DFT results

r2SCAN+rVV10 predicts that the reaction O-H* + SiHCl3 → O-SiHCl2* + HCl (first ligand exchange) on OH-terminated amorphous SiO2 (4.1 OH/nm²) (surface supercell of 1.45 nm²) (remark: one patch of a glass that a learned potential made) has an interatomic distance of the newly created Si-O bond in the reaction product of 1.64 Å and an interatomic distance of the newly created H-O bond in the reaction product of 0.97 Å.